Task: estimate the HSE06 result for PbCdSn2Se4 in C2/m.
Answer: shortest center-to-vertex distance in the Pb coordination polyhedron 3.054 Å and longest Pb bond length in the first coordination shell 3.063 Å

Q: What does PET-OMat-S (machine-learned potential) give for CsYIn2I4Br2 in P1 (+2% uniaxial strain along [001])?
A: The strain-induced change in total energy is 0.351 meV atom⁻¹ and the stress along the uniaxial loading direction (positive for tension) is 0.124 GPa.

Q: What does SOGGA11 give for SrPdO3 in C2/m, monoclinic?
A: The calculated smallest valence-to-conduction band gap at the same k-point is 1.773 eV.

Q: What does PBEsol give for HfZrGe2As2 in P4mm?
A: The shear modulus (VRH average) is 75.84 GPa, the modulus of elasticity (Hill average) is 188.9 GPa, the stiffness matrix element C11 is 225.2 GPa, the stiffness matrix element C12 is 75.45 GPa, the stiffness matrix element C13 is 68.21 GPa and the stiffness matrix element C33 is 238.9 GPa.

Q: What does PBEsol on HSE06 bands with spin–orbit coupling give for AgAlTe2 in I-42d?
A: The direction-averaged μe at room temperature is 1241 cm²/Vs, the electron mobility in the ab plane at room temperature is 1220 cm²/Vs, the mobility of electrons parallel to the c axis at room temperature is 1282 cm²/Vs, the p-type carrier mobility at room temperature (orientational average) is 192.4 cm²/Vs, the μh (⊥ c, 300 K) is 162.4 cm²/Vs and the out-of-plane (c-axis) hole mobility at room temperature is 252.3 cm²/Vs.

Q: What does PET-OMAD-S (machine-learned potential) give for Al2B in R-3m?
A: The ΔEf is 0.0 eV per atom.

Task: estimate the LDA result for CdSiAsN in I2_12_12_1, orthorhombic.
Answer: calculated energy band gap 0.0 eV

Task: estimate the PBEsol result for Cu3NbSe3Te in R3m.
Answer: softest optical mode frequency at q = 0 (negative if unstable) 71.22 cm-1, mean high-frequency relative permittivity 8.635, direction-averaged lattice contribution to the thermal conductivity at room temperature 5.223 W/(m·K), κL (⊥ c, 300 K) 5.181 W/(m·K), c-axis lattice thermal conductivity at room temperature 5.307 W/(m·K) and mean phonon thermal conductivity κph at room temperature, excluding phonon-isotope scattering 5.313 W/(m·K)